According to r2SCAN+rVV10, NaAsTe$_2$ (R-3m, No. 166) has a density of 5.21 g cm⁻³, a ΔE vs. competing phases of 43 meV/atom and an atomisation energy per atom of 2.70 eV per atom.